KNi2Se2(100) surface [#139], d_slab = 3.9 Å by BLYP → E_vac − EF 3.95 eV
Ru2Rh(001) surface [#12], d_slab = 6.1 Å by DFT (r2SCAN) → E_vac − EF 4.85 eV
Hf2TiCN2 [Imm2], (010) surface, 6.8 Å film by DFT (r2SCAN) → E_vac − EF 2.67 eV
SrAl2Si2, (11-20) film, about 8 Å thick (on the ordered crystal's own axes), with Y for the outermost Sr by AM05 → E_vac − EF 3.83 eV